Compound & Case & Method & Magnetic moment from the spin density inside the I's atomic spheres at a simulation time of 24.49 fs [μ_B] & Magnetic moment from the spin density inside the I's atomic spheres at a simulation time of 53.04 fs [μ_B] & Magnetic moment from the spin density inside the I's atomic spheres at a simulation time of 87.46 fs [μ_B] & Magnetic moment from the spin density inside the I's atomic spheres at a simulation time of 123.33 fs [μ_B] & Magnetic moment from the spin density inside the I's atomic spheres at a simulation time of 177.14 fs [μ_B] \\
\hline
initially clean Cu(111) with 1.5 I atoms added per nm² & recoil ejection of I from the surface, single recoil event of 3.231 eV, outermost I knocked outward at 0° to the surface normal, 3 I-Cu bonds to the substrate, 0.66 nm² supercell at 0 K & r2SCAN molecular dynamics & 0.00 & 0.00 & 0.00 & 0.00 & 0.33 \\